Simulation summary

Within r²SCAN + spin-orbit coupling, Cs₂SnTe₃O₁₂ (R-3m) is found to have a valence-band spin splitting of 0.00 meV, a k-linear spin-splitting coefficient of the valence band of 0.00 eV Å, a CB spin splitting of 0.00 meV and a conduction-band spin-splitting coefficient α of 0.00 eV Å.
Within r²SCAN + spin-orbit coupling, BaSrZnWO₆ (F-43m) is found to have a valence-band spin splitting of 0.00 meV and a CB spin splitting of 0.00 meV.
Fr₂VSeS₂ (C2/m) was studied in r²SCAN + spin-orbit coupling, where its valence-band spin splitting equals 0.00 meV, its k-linear spin-splitting coefficient of the valence band equals 0.00 eV Å, its CB spin splitting equals 0.00 meV and its conduction-band spin-splitting coefficient α equals 0.00 eV Å.
Within r²SCAN + spin-orbit coupling, BaMgCr2O8 (P-3m1) is found to have a valence-band spin splitting of 0.00 meV, a k-linear spin-splitting coefficient of the valence band of 0.00 eV Å, a CB spin splitting of 0.00 meV and a conduction-band spin-splitting coefficient α of 0.00 eV Å.